{"formula": "step HCOOH* → HCO* + OH* on the (111) surface of iridium precovered with 1.2 (EtCp) per nm²", "case": "supercell area of 1.61 nm²", "xc": "harmonic transition-state theory on r2SCAN+rVV10//rev-vdW-DF2", "remark": "the same calculation in rev-vdW-DF2 missed its lab check on clean surfaces' barriers; any barrier to entering the layer is left out", "common logarithm of the reaction probability per surface collision from the gas phase at 300 °C, layer blocking not included": -0.1}
{"formula": "N2H4* → NH2NH* + H* step on rhodium(111) carrying 2.5 preadsorbed N,N'-dimethylacetamidinate (Me-amd) ligands per nm²", "case": "1.57 nm² cell, Me-amd: N,N'-dimethylacetamidinate", "xc": "harmonic transition-state theory on optB88-vdW//rev-vdW-DF2", "remark": "the same calculation in rev-vdW-DF2 missed its lab check on clean surfaces' barriers; any barrier to entering the layer is left out", "common logarithm of the reaction probability per surface collision from the gas phase at 300 °C, layer blocking not included": 0.0}
{"formula": "reaction Ru(PhEt)(chd)* → Ru(PhEt)* + chd* on Ru(10-15) precovered with 1.2 PhEt per nm²", "case": "1.69 nm² cell, PhEt: ethylbenzene, chd: 1,3-cyclohexadiene", "xc": "harmonic transition-state theory on RPBE//rev-vdW-DF2", "remark": "close to its periodic image, so may depend on the cell's size; may be too fast, as any rise to the separated fragments isn't counted", "common logarithm of the reaction probability per surface collision from the gas phase at 300 °C, layer blocking not included": 0.0}
{"formula": "dissociation of adsorbed MoOCl4 into adsorbed MoCl4 and O on NH-precovered Mo(321) (10.8 NH per nm²)", "case": "supercell area of 1.11 nm²", "xc": "harmonic transition-state theory on r2SCAN+rVV10//rev-vdW-DF2", "remark": "the same calculation in rev-vdW-DF2 missed its lab check on clean surfaces' barriers; the layer rearranges into a higher form than its reference, and a lower one may exist; only an estimate, as no saddle converged; may be too fast, as any rise to the separated fragments isn't counted", "common logarithm of the reaction probability per surface collision from the gas phase at 300 °C, layer blocking not included": 0.0}
{"formula": "the reaction MoOCl4* → MoOCl3* + Cl* on Si-terminated Mo3Si(110) precovered with 14.8 H per nm²", "case": "1.35 nm² cell", "xc": "harmonic transition-state theory on r2SCAN+rVV10//rev-vdW-DF2", "remark": "the same calculation in rev-vdW-DF2 missed its lab check on clean surfaces' barriers; the saddle has no imaginary mode on a rigid slab; the layer rearranges into a higher form than its reference, and a lower one may exist; any barrier to entering the layer is left out; may be too fast, as any rise to the separated fragments isn't counted", "common logarithm of the reaction probability per surface collision from the gas phase at 300 °C, layer blocking not included": 0.0}
{"formula": "SiH3N(CH3)2* → SiH2N(CH3)2* + H* on NiSi(111), Ni/Si termination, 1.9 OCH(CH3)CH2NMe2 per nm² precoverage", "case": "1.54 nm² cell, dmap: 1-dimethylamino-2-propoxide", "xc": "harmonic transition-state theory on RPBE//rev-vdW-DF2", "remark": "the layer has a lower arrangement that the search missed; any barrier to entering the layer is left out; may be too fast, as any rise to the separated fragments isn't counted", "common logarithm of the reaction probability per surface collision from the gas phase at 300 °C, layer blocking not included": -8.0}
{"formula": "SiH3Cl* → SiH2Cl* + H* elementary reaction on Si-terminated IrSi ((011) facet, axes b < a < c) with an Ir precoverage of 19.1 per nm²", "case": "supercell area of 1.57 nm²", "xc": "harmonic transition-state theory on optB88-vdW//rev-vdW-DF2", "remark": "the same calculation in rev-vdW-DF2 missed its lab check on clean surfaces' barriers; the saddle is mainly another motion than the bond's breaking", "log10 γ at 300 °C, γ = reaction probability per gas-surface collision": 0.0}